First-principles data

PBE gives rock-salt HfN (space group Fm-3m) (remark: doubtful) an elastic constant C11 of 593.0 GPa. Experimentally, it has a C11 of 679 GPa (rock salt).
r²SCAN+D3(BJ) gives W3ReS4Te4 (space group Pm) a density of 8.573 g/cm³, a mean distance to the nearest neighbour of 2.535 Å, a lattice constant a of 5.885 Å, a lattice constant b of 3.341 Å, a lattice constant c of 13.56 Å and a β of the conventional cell of 90.73 °.
PBE+D3(BJ) predicts that Sn2S3Se (space group P3m1) has a volume of 23.4 Å³/atom.
r²SCAN+rVV10 predicts that CrSe2 (space group P-3m1) (+3% uniaxial strain along [11-20]) has a density of states within about 0.2 eV of the Fermi level of 0.514 states/eV per atom, a mean Fermi velocity of 4.601 10⁵ m/s, a spin polarisation near the Fermi level of 47.97 % and a largest spin moment on one atom of 2.938 μB.
PET-MAD-S 1.6 (machine-learned potential) predicts that GeSi3 (space group R3m) (+3% biaxial strain in the (0001) plane) has an energy relative to the unstrained cell of 20.86 meV/atom and a mean in-plane stress, positive in tension of 5.164 GPa.
r2SCAN gives HfMo (space group Pm-3m) (constrained to the TiMo lattice) (remark: without LO-TO splitting) a highest zone-center phonon of 221 cm-1.
LDA gives Fe3PdNi2 (space group C2/m) a magnetic moment of 1.52 μB/atom.
PET-OMat-S (machine-learned potential) gives RuNiAl2 (space group P4/mmm) (+3.6% uniaxial strain along [001]) a volume of 13.0 Å³/atom.
PBEsol predicts that LiMg2 (space group P63/mmc) (uniaxially strained by -1% along [0001]) has an energy relative to the unstrained cell of 0.596 meV/atom and a uniaxial stress, positive in tension of -0.766 GPa.
PBE predicts that ZrCoAs (space group F-43m) has a volume of 16.6 Å³/atom.
MS2 gives CoAuInBi (space group Pmn21) a density of states within about 0.2 eV of the Fermi level of 0.540 states/eV per atom.
MACE-MPA-0 (machine-learned potential) gives VNbO4 (space group I-4m2) (+1% biaxial strain in the (001) plane) a volume of 13.0 Å³/atom.
PET-MAD-S 1.6 (machine-learned potential) gives Pt2Mo-type MoNi2 (space group Immm) (-1% biaxial strain in the (001) plane) a volume of 11.9 Å³/atom.
PBEsol predicts that rock-salt TaC (space group Fm-3m) (-1% uniaxial strain along [111]) has a density of states within about 0.2 eV of the Fermi level of 0.309 states/eV per atom, a mean Fermi velocity of 9.623 10⁵ m/s, an energy relative to the unstrained cell of 1.489 meV/atom and a uniaxial stress, positive in tension of -4.339 GPa.
HSE06@PBE gives BaAl2ZrO6 (space group P21/m) (external pressure of 1.5 GPa) a computed band gap of 4.06 eV.
PBEsol gives Sr2In2AlPb (space group P3m1) a density of states within about 0.2 eV of the Fermi level of 0.545 states/eV per atom.
PBE gives InBAs2 (space group P-4m2) (+1.5% (001) biaxial strain) a volume of 21.3 Å³/atom.
HSE06@PBE gives GeZrO4 (space group P21/m) (+2% uniaxial strain along [010], other dimensions held) a computed band gap of 5.52 eV.
PBEsol predicts that a nanosheet of ZrSSe (biaxial in-plane strain ε = +0.5%) (remark: without LO-TO splitting) has a highest zone-center phonon of 316 cm-1.
PBE gives spinel CuCo2S4 (under biaxial strain of +1.6% in the (001) plane, other dimensions fixed) a density of states within about 0.4 eV of the Fermi level of 0.509 states/eV per atom and a mean in-plane stress, positive in tension of 3.856 GPa.
PBEsol gives Re3Co5 (space group Pmm2) (-2.4% biaxial strain in the (010) plane) a volume of 11.6 Å³/atom.
PBE gives CsCl-type MgLu a bulk modulus of 46 GPa.
AM05 gives As2O3 (space group P-3m1) an elastic constant C11 of 189.7 GPa, an elastic constant C12 of 138.4 GPa, an elastic constant C13 of 125.5 GPa, an elastic constant C33 of 170.9 GPa and an elastic constant C44 of 13.40 GPa.
PBE predicts that KLaBi (space group I4/mmm) has a lattice constant a of 5.175 Å, a lattice constant c of 18.83 Å, a density of 5.097 g/cm³, a mean distance to the nearest neighbour of 3.514 Å, a shortest distance from Bi to its first shell of neighbours of 3.404 Å and a longest distance from Bi to its first shell of neighbours of 3.869 Å.